{"compound": "ilmenite-type TiCoO₃", "method": "Meep, on r2SCAN with the gap of HSE06", "WGP extinction ratio at 365 nm [dB]": 1.5, "wire-grid transmission for the passed polarisation at 365 nm [%]": 94}
{"compound": "AlSiCN", "space_group": "P3m1", "method": "r2SCAN with the gap of HSE06, with independent particles", "k (film, λ = 193 nm)": 0.71, "film refractive index at 193 nm": 3.33}